DFT results

clean GaN(10-10), ordered monolayer of the phosphonic acid C12H11O3P (R-PO(OH)2 → RPO3H* + H*, R = biphenyl-4-yl, H* on a surface anion), 2.43 molecules per square nanometre, with 2 in the computational cell / BEEF-vdW on rev-vdW-DF2 geometries (remark: not checked against measurements; protons moved, so the layer isn't quite the equation's product) / reaction energy per molecule relative to the uncoated surface and gas-phase molecules (negative = favorable) -5.17 eV
clean ruthenium (0001) surface, ordered monolayer of the thiol C6HF5S (R-SH → RS* + ½ H2, R = pentafluorophenyl), 2.65 molecules per square nanometre, with 1 in the computational cell / rev-vdW-DF2 (remark: not checked against measurements; a ring has leant over, and binds through its carbons) / reaction energy per molecule relative to the uncoated surface and gas-phase molecules (negative = favorable) -2.80 eV / grafting energy per unit area from the vapour onto the ungrafted surface (negative = favourable) -7.4 eV/nm²
clean RuO2(110), ordered monolayer of the carboxylic acid C7H6O2 (R-COOH → RCOO* + H*, R = phenyl, H* on a surface anion), 2.55 molecules per square nanometre, with 1 in the computational cell / r²SCAN+rVV10 on rev-vdW-DF2 geometries (remark: not checked against measurements; r2SCAN+rVV10's magnetism here may be an artefact; without spin, though the layer may be magnetic) / reaction energy per molecule relative to the uncoated surface and gas-phase molecules (negative = favorable) -3.15 eV
rutile GeO2, clean (110) surface, ordered monolayer of the carboxylic acid C9H18O2 (R-COOH → RCOO* + H*, R = octyl, H* on a surface anion), 4.2 molecules per square nanometre, with 3 in the computational cell / r²SCAN+rVV10 on rev-vdW-DF2 geometries (remark: not checked against measurements; sensitive to the slab's thickness; protons moved, so the layer isn't quite the equation's product) / reaction energy per molecule relative to the uncoated surface and gas-phase molecules (negative = favorable) -2.64 eV
clean cobalt (0001) surface, ordered monolayer of the carboxylic acid C19H38O2 (R-COOH → RCOO* + ½ H2, R = octadecyl), 3.81 molecules per square nanometre, with 1 in the computational cell / optB88-vdW on rev-vdW-DF2 geometries (remark: not checked against measurements) / reaction energy per molecule relative to the uncoated surface and gas-phase molecules (negative = favorable) -3.18 eV
bare anatase TiO2(101), ordered monolayer of the thiol C7H8S (R-SH → RS* + H*, R = benzyl, H* on a surface anion), 2.58 molecules per nm², 1 per cell / optB88-vdW on rev-vdW-DF2 geometries (remark: not checked against measurements; protons moved, so the layer isn't quite the equation's product) / reaction energy per molecule relative to the uncoated surface and gas-phase molecules (negative = favorable) -1.44 eV
bare (001) surface of the monoclinic polymorph of WO3, ordered monolayer of the thiol C7H8S (R-SH → RS* + H*, R = benzyl, H* on a surface anion), 3.69 molecules per square nanometre, with 2 in the computational cell / r²SCAN+rVV10 on rev-vdW-DF2 geometries (remark: not checked against measurements; protons moved, so the layer isn't quite the equation's product) / reaction energy per molecule relative to the uncoated surface and gas-phase molecules (negative = favorable) -1.43 eV
OH-covered (0001) face of α-Al2O3 bearing 15.3 bridging OH groups per square nanometre, ordered monolayer of the aminosilane C10H12F5NSi (O-H* + R-SiMe2(NMe2) → O-SiMe2R* + HNMe2, R = pentafluorophenyl), 2.04 molecules per square nanometre, with 2 in the computational cell / optB88-vdW on rev-vdW-DF2 geometries (remark: not checked against measurements) / reaction energy per molecule relative to the uncoated surface and gas-phase molecules (negative = favorable) -0.80 eV